DFT results

## Ba-doped rock-salt MgO (4 Ba replacing Mg in 16 formula units), single SQS, relaxed to zero stress
PBEsol results
remark: not checked against measurements; the rock-salt cell is probably only metastable; the rock-salt cell is partly reconstructed
energy relative to 0.75 rock-salt MgO + 0.25 rock-salt BaO: 489.6 meV per formula unit